Simulation summary

Calculations on carbon at an interstitial site in monoclinic HfO2 (charge +1, spin 1/2, about C1 symmetry, nucleus: Hf with 7 O at 2.05 to 2.34 Å and 1 C at 2.32 Å, 2.32 Å from the atom with the most spin) with DD-PBE0 on HSE06 geometries (remark: the isotropic part lacks core polarization) yield a ¹⁷⁷Hf Fermi contact hyperfine interaction of -17.7 MHz and a ¹⁷⁷Hf dipolar HFC A_dip (A∥ = A_iso + 2A_dip) of -0.71 MHz.